DFT results

amorphous In-Zn oxide (In:Zn = 1:2), Zn atom (bonded to 4 O; 2.45 Å from the defect) at interstitial H (charge -1; as a hydroxyl; nearest metals Zn at 2.5 Å, Zn at 2.6 Å, Zn at 2.6 Å, In at 2.7 Å and In at 2.7 Å); HSE06 on r²SCAN geometries (remark: such values missed their lab check; a learned potential made the glass; it may ionize in a larger cell; metals trap two of the electrons, and in HSE06 such forms are almost never as stable as charge +1; includes a lasting rearrangement of the glass); quadrupole coupling C_Q of ⁶⁷Zn 20.1 MHz
the aqueous cleavage of the Si-O bond of Si(OH)3-OB(OH)3⁻ (a cluster model of borosilicate glass) by H2PO4⁻, 3 further explicit waters, etchant at 1 mol/L, associative path; LC-ωPBE-D3(BJ)/SMD//B3LYP-D4 (remark: this method missed its lab check; continuum solvation is poor at so high a charge); Gibbs energy of the reactant complex relative to the separated reactants (25 °C) -4.9 kJ/mol; Gibbs energy of the first transition state relative to the separated reactants (Si-O forms and H transfer, 25 °C) 44.8 kJ/mol; Gibbs energy of the intermediate relative to the separated reactants (adduct, 25 °C) 33.3 kJ/mol; Gibbs energy of the second transition state relative to the separated reactants (Si-O breaks, 25 °C) 35.5 kJ/mol; Gibbs energy of the product complex relative to the separated reactants (25 °C) 9.3 kJ/mol
polar orthorhombic hafnium oxide (space group Pca2$_{1}$, no. 29), pair made of nitrogen incorporated on the oxygen sublattice and carbon incorporated on the oxygen sublattice (N$_\text{O}$–C$_\text{O}$), charge +1, at a 4-fold site of O, C1 symmetry, local vibrational mode: the only one, mainly a stretch of N-C; r2SCAN (remark: its lab check passed, but had no case like this); harmonic wavenumber 1344 cm-1; harmonic wavenumber (¹⁵N in place of ¹⁴N at the defect's N) 1324 cm-1; harmonic wavenumber (¹³C in place of ¹²C at the defect's C) 1316 cm-1
amorphous indium-gallium oxide (1:1 In:Ga), O atom (bonded to 3 In and 1 Ga at 1.94 to 2.38 Å), defect-free, quenched sample 6; r²SCAN with semicore states (remark: such values missed their lab check; a learned potential made the glass); quadrupole coupling C_Q of ¹⁷O -2.01 MHz
amorphous 10:1:1 indium-gallium-zinc oxide, Zn atom (bonded to 5 O; to 4 O without the defect; 3.73 Å from the defect) at an O vacancy (charge +2; the missing O was bonded to 4 In; nearest metals In at 2.0 Å, In at 2.2 Å, In at 2.3 Å, In at 2.3 Å and Ga at 3.4 Å); r2SCAN (remark: not checked against measurements; a learned potential made the glass; without the cell's charged background, about 0.2 eV higher per unit of positive charge; with the core hole its sign may differ); initial-state Zn 1s binding-energy shift (relative to its element's mean in the defect-free film) -0.14 eV; initial-state Zn 1s binding-energy shift (relative to the same atom without the defect) -0.04 eV
Si substituting for Ti at the coincidence interface of C54 TiSi2(001) with N-terminated TiN(111), most stable site, one antisite atom per 1.38 nm², matched at 7:19 surface cells, rotated by 4.2°, TiN strained by -3.1% and -3.6%, with a the shortest axis and c the longest; r2SCAN (remark: an idealized interface, with no sites tried inside the TiN); shortest Si-N distance from the antisite atom 1.79 Å; shortest Si-Si distance from the antisite atom 2.41 Å; Bader charge of the Si antisite atom 2.12 e; Voronoi volume of the Si antisite atom 11.2 Å³
wurtzite gallium nitride (space group P6$_{3}$mc, no. 186), pair made of manganese incorporated on the gallium sublattice and indium incorporated on the gallium sublattice (Mn$_\text{Ga}$–In$_\text{Ga}$), charge -1, spin 5/2, about Cs symmetry, nucleus: Ga with 4 N at 1.90 to 1.96 Å, 3.18 Å from the atom with the most spin, mean of 2 alike; r²SCAN on HSE06 geometries (remark: the isotropic part lacks core polarization; in a test radical the isotropic part was over 25% off the all-electron value); isotropic ⁶⁹Ga hyperfine coupling a 10.2 MHz; axial ⁶⁹Ga hyperfine coupling b (A∥ = a + 2b) 0.51 MHz
amorphous indium-gallium oxide (1:2 In:Ga), O atom (bonded to 1 In and 2 Ga at 1.90 to 2.09 Å), defect-free, quenched sample 8; r²SCAN with semicore states (remark: such values missed their lab check; a learned potential made the glass); quadrupole coupling C_Q of ¹⁷O 4.93 MHz